Computed values

When the N primary knock-on atom (PKA) in GaN (gallium nitride) in P6_3mc, hexagonal (wurtzite-type, 192-atom supercell at 0 K, one trajectory, recoil atom 4-fold coordinated by Ga, launched with 32.6 eV along [0.11 0.08 -0.19 -1], 10° from head-on with a bonding partner, Ga atom 1.9 Å along the launch line and 0.3 Å off it) is calculated with r2SCAN molecular dynamics, the displacement of the primary knock-on atom from its lattice site at 2.66 fs is 0.55 Å, the displacement of the primary knock-on atom from its lattice site at 3.74 fs is 0.74 Å, the displacement of the primary knock-on atom from its lattice site at 5.52 fs is 0.93 Å, the displacement of the primary knock-on atom from its lattice site at 7.79 fs is 0.90 Å, the displacement of the primary knock-on atom from its lattice site at 11.63 fs is 0.79 Å and the displacement of the primary knock-on atom from its lattice site at 17.06 fs is 1.04 Å.